Calculated properties

- the reaction cyclo[CCH(O)CHCHCHCH]* + O* → cyclo[CCH(O)CCHCHCH]* + OH* on Mo(111): harmonic transition-state theory on r2SCAN+rVV10//rev-vdW-DF2 (remark: the same calculation in rev-vdW-DF2 missed its lab check on barriers) lg(kf/s⁻¹) at 200 °C, site-normalised, unit coverages -3.1, lg(kf/s⁻¹) at 300 °C, site-normalised, unit coverages -0.2, lg(kf/s⁻¹) at 400 °C, site-normalised, unit coverages 1.9, log10 of the reverse reaction rate per site in s⁻¹ at unit coverages and 300 °C 3.4